Computed values

crystal & system & method & remark & infrared intensity (per cell, field normal to the surface) [km/mol] \\
\hline
amorphous SiO2 with 4.1 OH per nm² & band of the O-H stretch of hydrogen-bonded OH bonded to Si (the lower in wavenumber of 2 such; one mode per cell) at the reacting site before the step O-H* + O-MoCl4* → (O)2MoCl3* + HCl (earlier: MoCl5 binds at O-H and loses Cl as HCl), 1.5 nm² cell & rev-vdW-DF2 & not checked against measurements; one small patch, and a learned potential made the glass & 130 \\